Pt2Mo-type MoNi2 in Immm by LDA → N(E) within ~0.2 eV of E_F 0.694 states/eV per atom, average band velocity magnitude at E_F 3.949 10⁵ m/s
In2Ga2N3As in Pmm2, +2.4% biaxial strain in the (010) plane by MS2 → N(E) within ~0.2 eV of E_F 0.106 states/eV per atom
AuInPd2 in P4/mmm by WC → N(E) within ~0.2 eV of E_F 0.304 states/eV per atom
gallium aluminum phosphide (GaAl2P3) in Immm by PBEsol → N(E) within ~0.2 eV of E_F 0.430 states/eV per atom
hafnium titanium silicide (HfTiSi) in P4/nmm, +0.8% uniaxial strain along [110] by LDA → N(E) within ~0.2 eV of E_F 0.801 states/eV per atom, E_strain 0.665 meV atom⁻¹, uniaxial stress (+ tensile, − compressive) 1.808 GPa
Ru-Ni-Cu-Al compound RuNiCuAl3 in P4mm by r2SCAN → N(E) within ~0.2 eV of E_F 0.367 states/eV per atom
Hf-Ru-Ir compound Hf3Ru2Ir in P4/mmm by r2SCAN+rVV10 → N(E) within ~0.2 eV of E_F 0.455 states/eV per atom
ordered Hf0.5Zr1.5Pd in P4mm, at 8 GPa by LDA → N(E) within ~0.2 eV of E_F 0.621 states/eV per atom
ordered Ge0.5Si3.5C in R3m, -3% biaxial strain in the (0001) plane, other dimensions held by OFR2 → N(E) within ~0.2 eV of E_F 0.120 states/eV per atom, E_strain 23.43 meV atom⁻¹, mean biaxial stress (tension positive) -7.404 GPa
Ta-Nb-Mo compound TaNbMo in Imma by HSEsol → N(E) within ~0.2 eV of E_F 0.349 states/eV per atom
Ca-Pd-Cu-Ga compound CaPdCuGa in R3m by HSE06 → N(E) within ~0.2 eV of E_F 0.386 states/eV per atom, average band velocity magnitude at E_F 8.608 10⁵ m/s
A15 Zr3Au in Pm-3n by r2SCAN → N(E) within ~0.2 eV of E_F 0.918 states/eV per atom